Computed values

| Crystal | Symmetry | System | Theory | Remark | Result |
|---|---|---|---|---|---|
| a-InGaZnO (In:Ga:Zn = 3:2:1) | - | Zn atom (bonded to 5 O; to 4 O without the defect; 2.33 Å from the defect) at an O vacancy holding one H (charge +1; as H on metal; the missing O was bonded to 1 In, 1 Ga and 1 Zn; nearest metals Ga at 1.8 Å, In at 2.1 Å, Zn at 2.3 Å, Ga at 3.1 Å and In at 3.7 Å) | r²SCAN | such values missed their lab check; a learned potential made the glass | quadrupole coupling C_Q of ⁶⁷Zn 19.3 MHz; field-gradient asymmetry η 0.31 |
| wurtzite CdS (P63mc) with Ga on 2.78% of the Cd sites (5.5×10²⁰ cm⁻³) | - | periodic array of neutral dopants, at the undoped r2SCAN+rVV10 lattice, no spin-orbit coupling | LAK on r2SCAN geometries | not checked against measurements | dopant scattering potential for electrons (rms matrix element times cell volume, between states 0.47 Å⁻¹ apart and 0.85 eV from the band edge) 160 eV Å³ |
| free-standing Hf0.5Zr0.5O2 slab (parent phase: polar orthorhombic Pca21, orientation: (001), cation layers: 6) | - | polar axis c, Hf and Zr in alternating planes, 1×2 cell, with 2 OH⁻ on the positive face and 2 H⁺ on the negative face, doped with 2 La for Hf and 1 O vacancy per 53 Å² cell, dopants in the middle layers | r2SCAN+rVV10 | not checked against measurements; includes a rearrangement of a face; sensitive to the arrangement of H; its sign can depend on which middle layer the dopants took | change on doping in the vacuum-level step (polarization's positive face minus polarization's negative face) -1.23 eV |
| wz-GaN:Mg,Si with 8.33% Mg and 8.33% Si as percentages of all cation sites | - | (0001) film, +2% epitaxial strain, one Ga40Mg4Si4N48 SQS supercell | LDA | not checked against measurements | static permittivity perpendicular to c (at fixed strain) 10.49; static permittivity along c (at fixed strain) 11.09 |
| wz-ZnO:Li,Ga with 16.7% Li and 16.7% Ga as percentages of all cation sites | - | fully relaxed, single Zn32Li8Ga8O48 SQS | HSE | not checked against measurements | static permittivity perpendicular to c (at fixed strain) 8.50; static permittivity along c (at fixed strain) 9.24 |
| hydroxylated anatase TiO2 (001) facet with 4.7 singly coordinated OH groups per nm² | - | C atom (bonded to 3 H and C) of intact adsorbed EtOH, areal coverage of 0.78 per square nanometer | r2SCAN on r2SCAN+rVV10 geometries | the real surface's full reconstruction is left out | Bader charge of C (ground state) 0.07 e; Bader charge of C (with the core hole, counting its charge) -1.10 e; adsorbate's gain of Bader electrons with the core hole (which overstates the charge transfer) 0.09 |
| ordered Hf0.5Zr0.5O2 | Pc | strontium on the hafnium site paired with a missing oxygen atom, polar orthorhombic phase, Hf and Zr in alternate (001) planes, charge -1, spin 1/2, on the O site with 2 Hf and 1 Zr at a mean 2.11 Å, about C1 symmetry, nucleus: Sr with 7 O at 2.33 to 2.89 Å, part of the defect, 3.67 Å from the atom with the most spin | DD-PBE0 on HSE06 geometries | the sign means little, as η is near 1 | quadrupole coupling eQVzz/h of ⁸⁷Sr 68.7 MHz |
| cubic BN (F-43m) with C at 6.25% of the B positions and a dopant density of 5.3 × 10²¹ /cm³ | - | ordered array of charge-neutral dopants, undoped r2SCAN cell parameters, dopant point group 3m | r²SCAN | not checked against measurements | mean nearest-neighbor distance of C 1.605 Å; shortest nearest-neighbor distance of C 1.462 Å; longest nearest-neighbor distance of C 2.034 Å; displacement of C from the lattice site 0.30 Å; magnetic moment per dopant 1 μB; mean nearest-neighbor distance of the replaced atom in the undoped host 1.563 Å |
| amorphous In-Ga-Zn oxide (In:Ga:Zn = 2:1:3) | - | H atom (neighbours Zn at 1.61 Å (which has 3 O), Zn at 1.80 Å (3 O); nearest O at 2.65 and 2.66 Å) at an O vacancy holding one H (charge -1; as H on metal; the missing O was bonded to 2 In and 2 Zn; nearest metals Zn at 1.5 Å, In at 1.7 Å, Zn at 2.1 Å, In at 2.5 Å and In at 3.5 Å) | r²SCAN | such values missed their lab check, which had only other elements; a learned potential made the glass; it may ionize in a larger cell; metals trap two of the electrons, and in HSE06 such forms are almost never as stable as charge +1 | quadrupole coupling C_Q of ²H 0.055 MHz; field-gradient asymmetry η 0.51 |
| Ge atom inserted into amorphous Ir45Ta55 | - | seeded in the largest open-volume sites and relaxed, site-averaged | r²SCAN | this method missed its lab check; a learned potential made the glass; some hops end in hardly any well; single hops understate the barrier to diffusion | barrier of the easiest single hop 1.23 eV |
| hydroxylated α-Al2O3(0001), with 15.3 bridging OH per nm² | - | Al atom (bonded to 3 O and Al of the surface) of the adsorbed product of the step O-H* + (O)2AlEt* → (O)3Al* + C2H6 (earlier: AlEt3 monomer binds at O-H and loses Et as C2H6, then the grafted group loses Et as C2H6 to another O-H), coverage 0.73 per nm² | r2SCAN+rVV10 | the product may have lower forms | shortest bond length Al-O (to the surface) 1.72 Å; longest bond length Al-O (to the surface) 1.74 Å; bond length Al-Al (to the surface) 2.68 Å; height above the adsorbate-free surface's top heavy atom -0.5 Å |
| the reaction Ru(cymene)(tmm)* → Ru(cymene)* + tmm* on Ru(0001) precovered with 5.0 H per nm² | - | 1.59 nm² cell, cymene: p-cymene, tmm: trimethylenemethane | rev-vdW-DF2 | this method missed its lab check on clean surfaces' barriers; the search may have missed a lower arrangement of the layer; any barrier to entering the layer is left out; DFT didn't follow the whole path | energy of the transition state relative to the gas-phase reactant -0.72 eV |